cubic ScTlCs₂Cl₆ [Fm3̄m]; HSE06; computed least direct gap 4.66 eV